{"compound": "NaAl₂TaO₆", "space_group": "R3̄, no. 148", "method": "DFT (r2SCAN)", "remark": "doubtful", "CBM effective mass [m₀]": 1.95}
{"compound": "Mn₂Hg₅Ga", "space_group": "Pbam, no. 55", "method": "MS0", "remark": "not the ground state", "computed electronic band gap [eV]": 0.00}
{"compound": "MnTi2Se4", "space_group": "C2/m", "system": "spins up-up-down", "method": "hybrid DFT (HSE06)", "net magnetic moment μ [Bohr magnetons per atom]": 0.14}
{"compound": "Ni₃Pd", "space_group": "Imm2, no. 44", "method": "MACE-MPA-0 (machine-learned potential)", "remark": "without LO-TO splitting", "ω_max(Γ) [cm⁻¹]": 267}
{"compound": "Sn2TiS4Se2", "space_group": "P3m1", "method": "DFT (LDA)", "volume per atom [Å³/atom]": 21.3}
{"compound": "Sc2MnMoO6", "space_group": "R3", "method": "DFT-PBEsol", "remark": "doubtful", "volume per atom [Å³/atom]": 11.2}
{"compound": "CuAuBi₂Te₆", "space_group": "Cm, no. 8", "system": "uniaxial strain ∥ [001]: +1.6%", "method": "hybrid DFT (HSE06)", "computed electronic band gap [eV]": 0.51}
{"compound": "FeCoSi", "space_group": "Pnma", "system": "at 10 GPa", "method": "DFT-PBEsol", "maximum distance from Si to its first-shell neighbors [Å]": 2.511}
{"compound": "Ga₅Al₂Sb₇", "space_group": "I4̄m2, no. 119", "system": "uniaxial strain ∥ [001]: +2.4%", "method": "hybrid DFT (HSE06)", "computed electronic band gap [eV]": 0.99}
{"compound": "In₃GeBi", "space_group": "P2₁/m, no. 11", "system": "at the lattice parameters of In₃SnBi", "method": "DFT (LDA)", "remark": "doubtful", "mean density of states in a window of roughly ±0.2 eV centred on EF [states/eV per atom]": 0.318}
{"compound": "Sc2Ni3", "space_group": "Cmce", "method": "DFT (r2SCAN)", "cell parameter a [Å]": 4.931, "lattice parameter b [Å]": 8.386, "cell parameter along the c axis [Å]": 7.224, "D_calc [g cm⁻³]": 5.915, "average nearest-neighbor distance ⟨dNN⟩ [Å]": 2.451}
{"compound": "BaB₆ (barium boride)", "space_group": "Pm3̄m, no. 221", "method": "DFT (r2SCAN)", "bulk modulus B [GPa]": 149}